DFT results

reaction Al(CH3)BrCl* → AlBrCl* + CH3* on Al-terminated γ-TiAl(110) by rev-vdW-DF2 → Al-C distance in the transition state (breaking bond) 2.69 Å, magnitude of the transition state's imaginary frequency (rigid slab) 78 cm-1, net Bader charge on the adsorbate in the transition state -1.46 e, zero-point correction to the forward barrier -0.01 eV
monoclinic hafnium dioxide in P2_1/c, no. 14, hafnium-site copper (CuHf), charge -1, spin 1, about C1 symmetry, nucleus: O with 1 Cu at 1.95 Å and 2 Hf at 2.05 to 2.06 Å, 1.95 Å from the atom with the most spin by DFT-HSE06 (remark: the ground state is unsure) → isotropic ¹⁷O hyperfine coupling a -29.8 MHz, axial ¹⁷O hyperfine coupling b (A∥ = a + 2b) -24.9 MHz, quadrupole coupling eQVzz/h of ¹⁷O -5.90 MHz, field-gradient asymmetry η 0.42, net spin on the atom (in its Voronoi cell) 0.294 electrons, net s spin on the atom (in its PAW sphere) 0.009 electrons
otherwise unpassivated GaN(11-20) surface, reaction H2(g) + CH3* → H* + CH4(g) (exchange with a surface group; the molecule's H atom bonds to the surface group's C atom, and the rest of the molecule stays on the surface) at a surface Ga atom, H adsorbed on a neighbouring N atom, 1.14 nm² slab cell by r2SCAN+rVV10 (remark: a state may be no true minimum) → zero-point correction to the activation barrier (from the adsorbed state) -0.02 eV, zero-point correction to the adsorption energy before reaction 0.08 eV
amorphous In-Ga mixed oxide with a molar In-to-Ga ratio of 1:5, In atom (bonded to 6 O at 2.05 to 2.36 Å), undefected host, quenched structure no. 1 by DFT-r2SCAN (remark: such values missed their lab check, which had only other elements; a learned potential made the glass) → quadrupole coupling C_Q of ¹¹⁵In 286 MHz, field-gradient asymmetry η 0.60
Zn/Ti co-substituted wurtzite AlN with cation-site fractions of 16.7% Zn and 16.7% Ti, (0001) film, 0% biaxial strain, one Al32Zn8Ti8N48 SQS by DFT-r2SCAN (remark: the same calculation in r2SCAN+rVV10 missed its lab check) → electromechanical coupling kt² 6.7 %
gas-phase electron-impact dissociative ionization LaCl3(AsH3) + e⁻ → AsH3⁺ + LaCl3 + 2e⁻ by CCSD(T)//ωB97X-D3(BJ) (remark: not checked against measurements) → thermochemical threshold energy at 0 K 10.25 eV
β-Si3N4(0001) with 6.0 F and 6.0 NH per nm², etch step (*N)SiF3 + *Si-F → *N-*Si + SiF4(g), where the two that stay were already bonded before the step (SiF4 leaving, with a neighbour's F; once the site has reacted with 2 HF), 1.50 nm² cell by HSE06-D3(BJ)//r2SCAN+rVV10 (remark: r2SCAN+rVV10 missed its lab check on barriers; a higher saddle may lie on the way; the saddle covers only part of the step) → activation barrier 2.77 eV, overall barrier (largest rise from any state to a later one, desorption included) 3.13 eV
wurtzite beryllia in P6_3mc, no. 186, beryllium-site gallium (GaBe), charge state +1 by DFT-HSE06 → on-site force constant of Ga (softest direction) 27.4 eV/Å², on-site force constant of Ga (intermediate direction) 31.2 eV/Å², on-site force constant of Ga (stiffest direction) 31.2 eV/Å²
amorphous InGaZnO4, Zn atom (neighbours O at 1.95, 1.95, 1.98 and 2.02 Å; nearest metal In at 2.97 Å; 3.88 Å from the defect) at interstitial H (charge +1; as a hydroxyl; nearest metals Zn at 2.3 Å, Zn at 2.6 Å, Zn at 2.6 Å, Zn at 2.7 Å and Ga at 2.8 Å) by LAK ΔSCF on r2SCAN geometries (remark: not checked against measurements; a learned potential made the glass; without the cell's charged background, about 0.2 eV higher per unit of positive charge) → core-level Zn 2p binding-energy shift (relative to its element's mean in the defect-free film) 0.18 eV
a free-standing (001) film of 6 cation layers cut from brookite (Pbca) TiO2, indexed on a 9.2 × 5.4 × 5.1 Å cell, with 1 NH3 taken up on each face per 50 Å² cell by r2SCAN+rVV10 (remark: not checked against measurements; sensitive to the arrangement of H; the k-mesh can miss a band edge) → electron affinity (from the bulk band edge, mean of both faces) 3.67 eV
gaseous Ru(Me-amd)(CO)2, name: dicarbonyl(N,N'-dimethylacetamidinato)ruthenium by ωB97X-D3(BJ) → zero-point energy 4.050 eV
H* on Si-terminated tetragonal MoSi2(112) with additional Si preadsorbed at a coverage of 7.3 nm⁻², cell cross-section 1.24 nm^2 by RPBE//rev-vdW-DF2 (remark: the same calculation in rev-vdW-DF2 missed its lab check on clean surfaces; the surface itself rearranges; the layer rearranges into a lower form than its reference; the search may have missed a lower arrangement of the layer) → formation energy (against H2(g)) -0.34 eV, change in adsorption energy from the clean surface (positive if weaker) 0.13 eV
methylated amorphous SiO2 (a model of SiOCH), with 2.8 Si-CH3 and 1.4 OH per nm², reaction C-H* + RuO4 → C-(RuO4·H)*, 1.45 nm² cell by r2SCAN+rVV10 (remark: one patch of a glass that a learned potential made; the slab may have a lower form) → Bader charge of the reacting C atom at the transition state -0.83 e, Bader charge of the reacting H atom at the transition state 0.44 e
initially bare Si0.5Ge0.5(100), with buckled dimers (p(2×2)), after adsorbing 13.1 Br per nm², removal of one surface atom as SiBr4(g), 1.23 nm^2 surface supercell by HSE06//r2SCAN+rVV10 (remark: not checked against measurements; a rebuilt layer, which a real surface needn't reach; an upper bound; one random arrangement of the alloy) → removal energy (at the easiest site found, with any ligands taken from the surface) -0.05 eV
Mo(110), with half a layer of O in threefold hollows (2×1), O atom (in O4Ru; bonded to Ru, and to 2 Mo of the surface) of reacted RuO4 (split into O3Ru (on Mo) and O (on Mo)), coverage 0.89 per nm² by RPBE ΔSCF on r2SCAN+rVV10 geometries (remark: its lab check passed, but had no case like this; other products may be lower) → core-level O 1s binding energy (from the Fermi level, calibrated to one measured line) 530.21 eV
the gas-phase ion-pair formation e⁻ + PhCN → Ph⁺ + CN⁻ + e⁻, parent molecule: benzonitrile by B2GP-PLYP-D3(BJ)//ωB97X-D3(BJ) (remark: not checked against measurements) → thermochemical threshold energy at 0 K 10.14 eV